First-principles data

r²SCAN+rVV10 predicts that the reaction C3H9Si* + H2 → C3H10Si + H* at a full inhibitor layer of chlorotrimethylsilane (bound by SiMe3Cl → SiC3H9* + Cl*; 2.0 per nm²) on clean (110) surface of molybdenum (simulation cell cross-section 1.54 nm²) (remark: this method missed its lab check on layers' densities and losses; a barrierless path may exist; the products lie above the transition state; the saddle covers only an earlier part of the step) has a surface reaction barrier starting from the adsorbed state of 0.17 eV and a ΔE_TS (vs. separated reactants) of 0.08 eV.